Calculated properties

[r²SCAN+D3(BJ)-ATM+SOC] Ba3Pd4Zn4 (I-42m): density of states N(E) averaged over approximately E_F ± 0.4 eV = 0.525 states/eV per atom